First-principles data

Formula, System, Method, d_min(Ir–C) [angstrom], Iridium–nitrogen distance [angstrom]
gaseous IrCp(NCMe)⁺, "doublet, rearranged, cation of: (acetonitrile)(cyclopentadienyl)iridium", ωB97X-D3(BJ), 2.115, 2.014